DFT results

Compound; System; Method; Remark; Result
polar Pca2₁ phase of HfO2 with 6.25 cat.% Tb and compensating vacancies on 1.56% of O sites; cell and ions relaxed to zero stress, single Hf30Tb2O63 SQS cell, single-domain state, 1 along the long axis, 3 along P measured from the fluorite phase; HSE06; not checked against measurements; "elastic stiffness C44 92 GPa; elastic stiffness C55 78 GPa; elastic stiffness C66 119 GPa"
In-Ga-O in the amorphous phase (In:Ga at. ratio 1:2); "O atom (bonded to 1 In and 2 Ga; 3.16 Å from the defect) at an O vacancy (charge 0; the missing O was bonded to 2 In and 1 Ga; nearest metals Ga at 1.4 Å, In at 2.1 Å, In at 2.5 Å, Ga at 2.9 Å and Ga at 3.3 Å)"; HSE06 on r2SCAN geometries; "such values missed their lab check; a learned potential made the glass"; ¹⁷O QCC (C_Q) 5.96 MHz